DFT-PBEsol predicts that Sr5MgSe5S (Cm) has a V/N of 27.7 Å³ per atom. DFT-PBEsol predicts that MgCd3SSe3 (R3m) (+1% biaxial strain in the (0001) plane) has a V/N of 27.0 Å³ per atom.